{"formula": "monoclinic SnGe5S6", "sg": "P2/m", "xc": "r2SCAN", "formation energy [eV/atom]": -0.2}
{"formula": "La2AlSi2", "sg": "Immm", "xc": "r2SCAN", "formation energy [eV/atom]": -0.7}
{"formula": "tetragonal MgSn5O6", "sg": "P4mm", "xc": "MACE-MPA-0+D3(BJ) (machine-learned potential)", "formation energy [eV/atom]": -1.6}
{"formula": "tetragonal Ca2TaIr4Si3", "sg": "P-4m2", "xc": "optB86b-vdW", "remark": "doubtful: it includes the strain energy of another functional's geometry", "formation energy [eV/atom]": -0.8}
{"formula": "orthorhombic Ga2STe2", "sg": "Imm2", "xc": "PBEsol", "formation energy [eV/atom]": -0.4}
{"formula": "orthorhombic Sn2PbCdTe4", "sg": "Cmmm", "xc": "N12", "formation energy [eV/atom]": -0.3}
{"formula": "trigonal Ag2TiN2", "sg": "P-3m1", "xc": "PBEsol", "formation energy [eV/atom]": -0.3}
{"formula": "Ba3CaHf2Se8", "sg": "P-3m1", "xc": "TPSS", "remark": "doubtful: it includes the strain energy of another functional's geometry", "formation energy [eV/atom]": -1.7}
{"formula": "monoclinic YCuSn2S4", "sg": "P2/m", "xc": "PBEsol", "formation energy [eV/atom]": -0.8}
{"formula": "monoclinic ordered Cs2Mg0.5Cd0.5Sn", "sg": "Cm", "xc": "PBEsol+D3(BJ)", "remark": "doubtful: it includes the strain energy of another functional's geometry", "formation energy [eV/atom]": -0.3}
{"formula": "Pb2SnI6", "sg": "R-3m", "xc": "LDA", "remark": "doubtful: it includes the strain energy of another functional's geometry", "formation energy [eV/atom]": -1.0}
{"formula": "ZrPd2Si3", "sg": "I4/mmm", "xc": "LDA", "remark": "doubtful: it includes the strain energy of another functional's geometry", "formation energy [eV/atom]": -0.7}
{"formula": "monoclinic KNaUCl6", "sg": "Cm", "measured": "KNaUCl6 (phase not stated): formation enthalpy -452 kcal/mol (298 K)", "xc": "PBEsol", "formation energy [eV/atom]": -1.8}
{"formula": "tetragonal Ca4Sb2S", "sg": "I4/mmm", "xc": "r²SCAN+SOC", "formation energy [eV/atom]": -1.5}
{"formula": "tetragonal ScAuCd", "sg": "P4/mmm", "xc": "TM", "formation energy [eV/atom]": -0.5}
{"formula": "rhombohedral Sc2SbPO6", "sg": "R3m", "xc": "LAK", "remark": "doubtful: it includes the strain energy of another functional's geometry", "formation energy [eV/atom]": -2.7}